Computed values

Task: estimate the rev-vdW-DF2 result for BF$_{2}$* → BF* + F* on Pt(111).
Answer: r(F···B) of the scissile bond in the transition structure 2.36 Å, ν‡ (magnitude of the imaginary frequency, fixed slab) 207 cm-1, net QTAIM charge on the adsorbate in the transition state -0.01 e and ΔE$_{ZPE}$‡ for the forward reaction -0.06 eV